According to DFT (PBEsol), monoclinic Y₂MgCaO₈ (Cm) has a formation energy referenced to the Cm phases of CaYO₄ and MgYO₄ of -2.411 meV atom⁻¹.